Simulation summary

[r²SCAN] the (40-45)[1-210] symmetric tilt grain boundary in hcp Ru: shortest Ru-Ru distance = 2.33 Å